Compound	Symmetry	System	Functional	Remark	Result
AsGeNi5	P4/mmm, #123	point defect As_i^{0}, 28-atom cell	HSEsol	-	DOS near E_F (about ±0.4 eV) 0.423 states/eV per atom
Al4CuRu3	Pmmm, #47	-	HSE06 hybrid DFT	-	DOS near E_F (about ±0.4 eV) 0.181 states/eV per atom
Si2Ta	P3212, #153	point defect Pt_Si, 1 in 18	HSE06 hybrid DFT	-	DOS near E_F (about ±0.4 eV) 0.243 states/eV per atom
SnTi2	P63/mmc, #194	point defect Lu_Ti (11-fold site), 1 in 24	DFT (PBEsol)	-	DOS near E_F (about ±0.4 eV) 0.943 states/eV per atom
CN6Ta5W2	P3m1, #156	point defect O_N (site 3 of 6), 16.7% O	HSE06 hybrid DFT	-	DOS near E_F (about ±0.4 eV) 0.222 states/eV per atom
AlCo3Sc2	R-3m, #166	-	optB86b-vdW	-	DOS near E_F (about ±0.4 eV) 1.239 states/eV per atom
Al10Cu2Pt3	C2/m, #12	point defect V_Al^{0} (site 2 of 5), 45-atom cell	r2SCAN meta-GGA	doubtful: the k-mesh, or the interpolation on it, may be too coarse	DOS near E_F (about ±0.4 eV) 0.354 states/eV per atom
B3Ni7	P63mc, #186	point defect V_B^{0}, 40-atom cell	HSE06 hybrid DFT	-	DOS near E_F (about ±0.4 eV) 0.364 states/eV per atom
Pt2BiTe3	P-3m1	In substituting for Bi, 1 in 6	r2SCAN+D3(BJ)+SOC	-	DOS near E_F (about ±0.4 eV) 0.341 states/eV per atom
PtAgF6	R-3	-	MVS	-	DOS near E_F (about ±0.4 eV) 0.697 states/eV per atom
Ag11Bi4MgSe16	I-4m2, #119	-	r2SCAN+SOC	-	DOS near E_F (about ±0.4 eV) 0.521 states/eV per atom
WC-type MoN	-	point defect Zn_Mo, 12.5% Zn	MS0	-	DOS near E_F (about ±0.4 eV) 0.418 states/eV per atom
C3Cr2Ta2	P-1, #2	point defect Cr_i^{0}, 35-atom cell	DFT (PBEsol)	doubtful: it relaxed to a cell whose proportions differ from the given one's by over 8%	DOS near E_F (about ±0.4 eV) 0.525 states/eV per atom
GaSi2Ta5	Fmmm, #69	point defect Sn_Ga, 1 in 4	r2SCAN meta-GGA	-	DOS near E_F (about ±0.4 eV) 0.279 states/eV per atom
Hf2NbS8Zr	P3m1, #156	point defect P_S (site 1 of 8), 1 in 24	HSE12s	-	DOS near E_F (about ±0.4 eV) 0.239 states/eV per atom
CrGaNi14	P4/mmm, #123	point defect Ga_Ni^{0} (site 3 of 5), 32-atom cell	GAM	-	DOS near E_F (about ±0.4 eV) 1.369 states/eV per atom; spin polarization P close to the Fermi level -38.00 %; total magnetic moment per cell 16.17 μB; largest atomic spin magnetic moment 2.551 μB